Simulation summary

PbZrO3 (Pbam), Li on Pb's site, on the 4g site with 4 O neighbours at a mean 2.50 Å | r²SCAN | Q_Bader(Li), q = +1: 0.91 e | Q_Bader(Li), q = -1: 0.91 e
B3 aluminum phosphide, lithium interstitial (Li_i) | r²SCAN | Q_Bader(Li), q = +1: 0.86 e